Calculated properties

Compound  Case  Theory  Remark  net Mo GPC at 200 °C [atoms/nm²]  net Mo GPC at 300 °C [atoms/nm²]
thermal ALD Mo on Mo(110), pulse sequence Mo(C₆H₆)(CO)₃ → NH₃ → H₂  doses: 10 Pa for 2 s then 100 Pa for 10 s then 100 Pa for 10 s, with 5 s purges  a mean-field microkinetic model on rev-vdW-DF2 (worse than guessing on published processes)  this model missed its lab check; the model has no sink for the precursor's carbon, so any that stays limits growth; no growth of Mo, with solid MoC favoured; that may be false, as this functional puts deposition too far uphill; not yet steady  0.015  0.059